CaAuZn2Si (calcium gold zinc silicide) (I4mm, No. 107), -2.4% uniaxial strain along [100]
functional: PET-OMAD-S (machine-learned potential)
energy difference ΔE with respect to the unstrained lattice: 2.651 meV per atom
σ (uniaxial, tension positive): -1.959 GPa

Mg4CdZnO6 (magnesium cadmium zinc oxide) (P-3m1, No. 164), -2.4% uniaxial strain along [0001]
functional: PET-OMat-S (machine-learned potential)
energy difference ΔE with respect to the unstrained lattice: 4.768 meV per atom
σ (uniaxial, tension positive): -6.218 GPa

Pb5SeTe4 (C2/m, No. 12), +3% biaxial strain in the (010) plane, other dimensions held
functional: LDA
energy difference ΔE with respect to the unstrained lattice: 20.33 meV per atom
mean in-plane stress (negative in compression): 3.178 GPa

intermetallic RhPt2Zn (Cmmm, No. 65), -1.5% biaxial strain in the (001) plane
functional: OFR2
remark: doubtful
energy difference ΔE with respect to the unstrained lattice: 9.276 meV per atom

zinc-blende BP (F-43m, No. 216), +1.5% shear strain between [110] and [001]
functional: r²SCAN+D4
energy difference ΔE with respect to the unstrained lattice: 1.636 meV per atom
shear stress component: 3.043 GPa

CdPb4STe4 (R-3m, No. 166), +3% uniaxial strain along [1-100], other dimensions held
functional: LDA
energy difference ΔE with respect to the unstrained lattice: 6.349 meV per atom
σ (uniaxial, tension positive): 2.164 GPa

AlAs3NSb3 (Cm, No. 8), +1.5% biaxial strain in the (001) plane
functional: LDA
energy difference ΔE with respect to the unstrained lattice: 2.271 meV per atom
mean in-plane stress (negative in compression): 1.006 GPa

Hg3STe3Zn (R3m, No. 160), -1.2% biaxial strain in the (11-20) plane
functional: LDA
energy difference ΔE with respect to the unstrained lattice: 2.008 meV per atom
mean in-plane stress (negative in compression): -0.885 GPa